DFT results

Crystal	Space group	System	Functional	Remark	Distance between Mn and its nearest Si neighbour [Å]	k_stretch(Mn–Si) for the nearest Si [eV/Å²]	Distance from Mn to each of its 2nd to 4th closest Si neighbours [Å]	Mn–Si stretching force constant for the 2nd to 4th nearest Si atoms [eV/Å²]
zinc-blende GeSi	F-43m	Mn on Ge's site, ordered model, neutral, 3 unpaired electrons	HSE06	rough, as its electronic state depends on the k-points	2.45	7.1	2.46	5.3